Computed values

| compound | symmetry | system | theory | nearest-neighbour distance dNN of Cu (neighbour: As), charge 0 [angstrom] | off-center displacement of Cu (charge state 0) [angstrom] | nearest-neighbour distance dNN of Cu (neighbour: As), charge -1 [angstrom] | off-center displacement of Cu (charge state -1) [angstrom] | nearest-neighbour distance dNN of Cu (neighbour: As), charge -2 [angstrom] | off-center displacement of Cu (charge state -2) [angstrom] |
|---|---|---|---|---|---|---|---|---|---|
| Al4Sb3As | P-43m | Cu on Al's site, an ordered alloy | DD-RSH-CAM | 2.39 | 0.16 | 2.43 | 0.10 | 2.42 | 0.07 |